DFT results

PBEsol run on (010) α-LiBO2 surface, 4.4-Å-thick slab (remark: doubtful: the cell's symmetry or starting geometry may have kept it from a lower structure) finished: surface formation energy = 1.14 J/m²
r2SCAN run on (11-20) CdHgSSe surface [R3m], 6.5-Å-thick slab finished: surface formation energy = 0.33 J/m²